| crystal | space group | system | theory | remark | result |
|---|---|---|---|---|---|
| CH3CH2CH2C on the (100) surface of iridium | - | - | rev-vdW-DF2 | - | smallest bond length between C of the adsorbate and Ir of the surface 2.16 angstrom; longest carbon-carbon bond length in the adsorbate 1.54 angstrom |
| SiF2 adsorbed on the Si-terminated HfSi(210) surface (b < c < a) | - | - | detailed balance with unit sticking on optB88-vdW//rev-vdW-DF2 | the same calculation in rev-vdW-DF2 missed its lab check on binding energies | log10 of the thermal desorption rate constant k_des in s⁻¹ at 200 °C -2.1; log10 of the thermal desorption rate constant k_des in s⁻¹ at 300 °C 1.2; log10 of the thermal desorption rate constant k_des in s⁻¹ at 400 °C 3.4 |
| unmodified α-Al2O3(0001) surface | - | etch step Cl2(g) → Cl (on 1 Al) + Cl (on 1 O), with the surface's O-Al formed (Cl2 breaking its Cl-Cl bond), lateral cell area of 1.37 nm² | HSE06-D3(BJ)//r²SCAN+rVV10 | not checked against measurements | ΔE‡ relative to the adsorbed state 0.40 eV; transition-state energy vs. reactants at infinite separation -0.16 eV; transition-state energy relative to the final state, ETS − EFS 0.81 eV |
| zinc-blende ZnS | F-43m, no. 216 | Ga_{i} migration, path: the lowest for long-range travel, charge +3 | DFT-HSE06 | a rival form or path lies close; not checked against measurements | ΔVm (> 0 if the migration barrier rises under compression) 4.1 Å³; minimum ∂Em/∂ε_biax over orientations, (001) plane, tensile strain positive -89 meV/%; maximum ∂Em/∂ε_biax over orientations, (001) plane, tensile strain positive 25 meV/%; minimum strain derivative of the migration barrier over orientations, uniaxial stress along [110] (tensile strain positive) -45 meV/%; upper limit over orientations of the slope of hopping barrier versus tensile strain, uniaxial loading along [110] 38 meV/% |
| fluorinated m-ZrO2(-111) with 18.0 F/nm² | - | reaction Zr(dmae)* + 3 F* → Zr vacancy + ZrF3(dmae)(g) (dmae = 2-dimethylaminoethoxide) at a top Zr atom (originally bonded to 6 F; already out on the surface, 6.4 Å from its lattice site), reconstructed surface, 1.33 nm² cell | rev-vdW-DF2//r²SCAN+rVV10 | not checked against measurements; the surface has many rebuilt forms, and lower ones may exist; the surface is metastable, as it has a lower form | E_des(etch product) 2.55 eV |
| reaction Ru(cymene)(tmm)* → Ru(cymene)* + tmm* on Ru(0001) precovered with 5.0 O per nm² | - | 1.59 nm² cell, cymene: p-cymene, tmm: trimethylenemethane | RPBE//rev-vdW-DF2 | the path may rise further; any barrier to entering the layer is left out; only an estimate, as no saddle converged | transition-state energy relative to the gas-phase reactant 2.01 eV |
| SrHfO3 in the perovskite structure with 1 H_i and 1 Hf-site In per 8 f.u. | - | most stable configuration found, fully relaxed, P1 symmetry, pseudocubic a ≤ b ≤ c, clamped single-domain values at 0 K | r²SCAN+rVV10 with PBEsol's Born charges and ε∞ | this method missed its lab check | lowest principal static k-value 21.9; middle eigenvalue of the static dielectric tensor 25.3; max. principal static k-value 28.5 |
| (2×1)-reconstructed Si0.5Ge0.5(100) surface with each dimer atom terminated by one hydrogen atom | - | etch step (*Si)Si(OH)3 + H2O(g) → *SiH + Si(OH)4(g) (H2O breaking the last Si-Si back bond; once the site has reacted with 2 H2O), reactant geometry at the Si center: r(Si-O) = 1.63, 1.64, 1.64 Å, r(Si-Si) = 2.35 Å, the 2.35 Å bond dissociates, in-plane cell area 1.22 nm² | HSE06-D3(BJ)//r²SCAN+rVV10 with a ωB97M-V cluster correction | not checked against measurements; one random arrangement of the alloy | E_ads = E(surface + reactant) − E(surface) − E(reactant) -0.40 eV |
| gas-phase oxidative addition Rh(hfac)(CO) + CH3OH → RhH(CH3O)(hfac)(CO) | - | hfac: hexafluoroacetylacetonate | r²SCAN-D4//ωB97X-D3(BJ) | the same calculation in ωB97M-V missed its lab check on activation energies | activation enthalpy at 298 K relative to the separated reactants on the singlet surface -29.8 kJ/mol |
| cubic zirconium monocarbide | Fm-3m, no. 225 | V_C–F complex, fluorine with 6 Zr in its first coordination shell | RPBE on rescaled r²SCAN geometries | not checked against measurements | vacancy trapping energy of interstitial fluorine neglecting zero-point energy (positive when trapping is favorable) 3.80 eV; F–vacancy binding energy (relative to interstitial F, positive for attraction, with r2SCAN ZPE correction) 3.80 eV |
| substitutional nitrogen impurity (N_O) in an amorphous oxide of Ga and Zn in the atomic ratio 1:5 | - | on a fourfold-coordinated O site with Zn neighbors at 1.85, 1.94, 2.02 and 2.44 Å in the defect-free host | DFT-HSE06 | a learned potential made the glass; not checked against measurements, and a related check on crystals missed; a single hole may be bound too weakly; one site in one model; includes a lasting rearrangement of the glass | effective U of the defect -0.22 eV |
| gas-phase insertion Pt(MeCp)(CH3)3 + SiF2 → Pt(SiF2CH3)(MeCp)(CH3)2 | - | - | ωB97M-V//ωB97X-D3(BJ) | this method missed its lab check on transition metals' reaction enthalpies | ΔrH(298 K) -279.5 kJ/mol; Gibbs free energy of reaction at 100 °C and 1 bar -212.9 kJ/mol; Gibbs free energy of reaction at 200 °C and 1 bar -195.0 kJ/mol; Gibbs free energy of reaction at 300 °C and 1 bar -177.3 kJ/mol; Gibbs free energy of reaction at 400 °C and 1 bar -159.7 kJ/mol |
| tetragonal niobium monoarsenide | I4_1md, no. 109 | unsupported (100) film with a thickness of 0.69 nm, made, 4 atomic layers thick, top surface covered by an ordered fluorine overlayer at 2.4 atoms nm⁻², T = 300 K, current ∥ [001] | PBEsol on rescaled r²SCAN geometries | not checked against measurements; a slightly lower magnetic state may exist | G_ball/W 1.87 G₀/nm; specific ballistic conductance Gb/A 0.210 ×10¹⁵ S/m²; bulk-normalized ballistic conductance per area 9.48; conductivity relative to bulk at the same constant relaxation time 7.61 |
| Ti-doped antipolar orthorhombic Pbca Hf0.5Zr0.5O2 with 12.5% of the cation sites occupied by Ti | - | coherent with the (001) plane of the polar phase at 0% biaxial strain, in its own most stable orientation, one SQS supercell (Hf14Zr14Ti4O64) | r²SCAN+rVV10 | not checked against measurements | ΔE vs. polar Pca21 film -8.4 meV per formula unit |
| otherwise H-terminated Ge(001)-(2×1) | - | reaction BCl2* + H* → BCl* + HCl(g) (elimination from an adsorbed fragment; the group's Cl leaves with the other site's H, and its B atom bonds to that site) at the two atoms of one dimer (Ge-BCl2 and Ge-H), 2.56 nm² slab cell | ωB97M-V//r²SCAN+rVV10 | not checked against measurements; other bonds change too | activation energy of the reverse reaction starting from the adsorbed products 0.48 eV |
| reaction Ti(CH3)* → Ti* + CH3* on Si/Ti-terminated Ti5Si3(0001) | - | - | harmonic transition-state theory on r²SCAN+rVV10//rev-vdW-DF2 | the same calculation in rev-vdW-DF2 missed its lab check on barriers; run without spin, with rev-vdW-DF2's change with spin added; the program warned about an electronic state | log10 kf(200 °C) in s⁻¹ 4.7; log10 kf(300 °C) in s⁻¹ 6.1; log10 kf(400 °C) in s⁻¹ 7.1; log10 of the backward rate constant in site⁻¹ s⁻¹ at 300 °C and unit coverages 2.4 |